Compound & Symmetry & Method & Remark & κ$_L$,max/κ$_L$,min (r2SCAN+U, 300 K) & Lattice thermal conductivity along the least conductive direction at 300 K (r2SCAN+U) [W m-1 K-1] & Directionally averaged κ$_L$ at 300 K (BTE, r2SCAN+U) [W m-1 K-1] \\
\hline
NaNi$_2$O$_4$ & Imma & Boltzmann equation in r²SCAN+U & without scattering by spins & 1.7 & 5.93 & 7.64 \\